{"formula": "In3BP2As2", "sg": "Cmm2, No. 35", "xc": "DFT-LDA", "remark": "doubtful: it includes the strain energy of another functional's geometry", "formation energy per atom [eV/atom]": -0.03}
{"formula": "VHfS4", "sg": "C2/m, No. 12", "xc": "LAK", "remark": "doubtful: it includes the strain energy of another functional's geometry", "formation energy per atom [eV/atom]": -1.37}
{"formula": "Sb3AsSe3", "sg": "R-3m, No. 166", "xc": "DFT-LDA", "remark": "doubtful: it includes the strain energy of another functional's geometry", "formation energy per atom [eV/atom]": -0.20}
{"formula": "GaAlTe2", "sg": "P-6m2", "xc": "SCAN+rVV10", "formation energy per atom [eV/atom]": -0.37}